With ωB97M-V//ωB97X-D3(BJ), we obtain for the gas-phase ion-pair formation e⁻ + Rh(C5Me5)(cod) → Rh(C5Me5)⁻ + cod⁺ + e⁻ (cod: 1,5-cyclooctadiene) (remark: not checked against measurements; the double hybrid and the other functionals disagree) a 0 K thermochemical threshold energy of 11.69 eV.